Computed values

HSE06 gives Cs2PbF2I4 in #139 an E_form of -1.44 eV atom⁻¹.
r²SCAN predicts that GaCdBi2 in Fm-3m has an E_form of 0.22 eV atom⁻¹.